Compound & Space group & Case & Method & Remark & Result \\
\hline
gaseous GeMe2(NH2)2 & - & name: diaminodimethylgermane & ωB97M-V//ωB97X-D3(BJ) & - & weight of N-centered 2p orbitals in the vertical-ionization hole orbital 98 %; RMS radius of the orbital vacated by vertical ionization 1.9 Å \\
single Ni atom inserted into an amorphous SiCN:H network with 39 at.% H & - & charge state +3, averaged over the lowest-energy site in each cell & r2SCAN meta-GGA & the glass is a bond-switching model; charge or spin leaves the guest in some cells & q_Bader(Ni) 0.88 e; total spin moment of the cell 1 μ_B \\
the reaction SiH3N(CH3)2* → SiH2N(CH3)2* + H* on Si-terminated TiSi(210) (axes b < c < a) & - & - & optB88-vdW//rev-vdW-DF2 & the same calculation in rev-vdW-DF2 missed its lab check & activation energy from the adsorbed reactant 0.09 eV; apparent activation barrier, referenced to the gas-phase reactant -1.51 eV \\
beta-Ga2O3 & C2/m & Cr on Ga's site, charge +2, spin 1/2, on the Ga site with 4 O at a mean 1.84 Å, about Cs symmetry, nucleus: O with 1 Cr at 1.67 Å and 2 Ga at 2.14 to 2.15 Å, 1.67 Å from the atom with the most spin & DD-PBE0 on HSE06 geometries & - & ¹⁷O isotropic hyperfine coupling constant -1.81 MHz; b(¹⁷O) in A∥ = a + 2b -10.6 MHz; ¹⁷O NQCC 4.15 MHz; net spin within the atom's Voronoi cell 0.000 electrons \\
an extra Ga atom in porous organosilicate glass (SiCOH) with two methyl groups to three Si & - & charge 0, mean over cells' lowest sites & r2SCAN meta-GGA & the glass is a bond-switching model & q_Bader(Ga) 0.10 e; total spin moment of the cell 1 μ_B \\
reaction C2* → 2 C* on Sc/Si-terminated ScSi(010) (axes c < a < b) & - & - & harmonic transition-state theory on RPBE//rev-vdW-DF2 & - & log10(kf/s⁻¹) at 200 °C -13.9; log10(kf/s⁻¹) at 300 °C -9.2; log10(kf/s⁻¹) at 400 °C -5.9; common logarithm of the rate constant of the back reaction in s⁻¹ per site, at 300 °C and unit coverages 5.1 \\
SiMeCl3 adsorbed on bare NiAl(110) & - & not dissociated, surface concentration 1.08E14 cm-2 & r2SCAN+rVV10 & at best metastable, as a reacted form is lower in r2SCAN+rVV10 & slab deformation energy 0.00 eV; E_def(adsorbate) 0.00 eV; interaction energy of the strained adsorbate and surface in the distortion/interaction analysis -0.39 eV; Ec^nl contribution to E_ads -0.29 eV \\
bare Cu(111) & - & O atom (bonded to O, and to 2 Cu of the surface; one of 2 alike) of intact adsorbed O3, coverage 1.14 per nm² & PBEsol ΔSCF on r2SCAN+rVV10 geometries & at best metastable, as a reacted form is lower & O 1s core-electron binding energy (CEBE) from EF on a scale anchored to one measured line 530.96 eV \\